According to rev-vdW-DF2//r2SCAN+rVV10, the reaction Ge2H6 → Ge2H5* + H* (with the H going to the surface's O) on amorphous HfO2 with 6.7 OH per 100 Å² of surface (surface cell area 1.19 nm²) (remark: not checked against measurements; one patch of a glass that a learned potential made; other bonds change too) has an adsorbed-product state energy with respect to the isolated reactants (with annealing of the surface) of -0.10 eV. At the transition-state theory on optB88-vdW//r2SCAN+rVV10 level, the reaction [C7H5O2]* + Ru(tmm)(CO)3 → [C7H5O2]Ru(tmm)(CO)2* + CO (Ru(tmm)(CO)3 = tricarbonyl(trimethylenemethane)ruthenium) at a full inhibitor layer of benzoic acid (bound by PhCOOH → C7H5O2* + ½ H2; 5.6 per nm²), less one molecule per cell, on bare TiN(100) surface (cell footprint 1.78 nm², gas pressure set to 10 Pa) (remark: not checked against measurements; from a constrained structure, not a true saddle; the final products' energy is unknown; with estimated vibrations) shows a log10 of the net rate per site in s⁻¹ at 150 °C, for this reaction in the absence of competing ones of -83.6, a log10 of the net rate per site in s⁻¹ at 250 °C, for this reaction in the absence of competing ones of -68.1 and a log10 of the net rate per site in s⁻¹ at 350 °C, for this reaction in the absence of competing ones of -57.5. According to ωB97M-V//r2SCAN+rVV10, the reaction C4H11O2Si* + H2O → C4H12O3Si + H* at a full inhibitor layer of butyltrihydroxysilane (bound by Si(nBu)(OH)3 + H* → SiC4H11O2* + H2O; 2.8 per nm²) on amorphous SiO2 with 4.1 OH per 100 Å² of surface (surface cell area 1.45 nm²) (remark: r2SCAN+rVV10 missed its lab check on layers' densities and losses; one patch of a glass that a learned potential made; the slab has a lower form) has a transition-state energy relative to the adsorbed state of 1.78 eV, a ΔE‡ relative to the separated reactants of 0.99 eV, a reaction energy before product desorption, relative to the separated reactants of -0.09 eV, a reaction energy including product desorption, relative to the separated reactants of 1.20 eV and a reaction energy for desorption of the gaseous product of 1.29 eV. According to r2SCAN+rVV10, the reaction MoCl5 → MoCl4* + Cl* at a full inhibitor layer of (dimethylamino)trimethylsilane (bound by SiMe3(NMe2) → SiC3H9* + C2H6N*; 1.1 per nm²), less one molecule per cell, on Ru(0001) with a (2×2) overlayer of 0.25 ML O in hcp hollow sites (surface cell area 1.76 nm²) (remark: not checked against measurements; an unconfirmed saddle; other bonds change too) has a ΔE‡ relative to the separated reactants of -4.26 eV, a transition-state energy relative to the adsorbed state of 0.43 eV and a ΔE‡ shift of the TS level by the inhibitor (inhibited − uninhibited, best site on each) of -0.05 eV. According to r2SCAN+rVV10, the reaction Hf(OiPr)4 → Hf(OiPr)3* + OiPr* (Hf(OiPr)4 = tetraisopropoxohafnium) at a full inhibitor layer of aniline (bound by aniline → C6H6N* + ½ H2; 2.7 per nm²) on bare W(110) slab (surface cell area 1.48 nm²) (remark: not checked against measurements) has a ΔE‡ relative to the separated reactants of 0.06 eV, a transition-state energy relative to the adsorbed state of 1.44 eV, a ΔE‡ shift of the TS level by the inhibitor (inhibited − uninhibited, best site on each) of 3.54 eV and a reaction energy before product desorption, relative to the separated reactants of -0.81 eV.